Simulation summary

[r²SCAN-D4//ωB97X-D3(BJ)] the gas-phase ion-pair formation e⁻ + TeCl(NEt2) → TeCl⁻ + NEt2⁺ (rearranged) + e⁻ (remark: not checked against measurements): thermochemical threshold at 0 K = 4.79 eV
[CCSD(T)//ωB97X-D3(BJ)] the gas-phase dissociative ionization e⁻ + La(tBu)Cl2 → La(tBu)Cl⁺ (rearranged) + Cl + 2 e⁻ (remark: not checked against measurements): thermochemical threshold at 0 K = 10.43 eV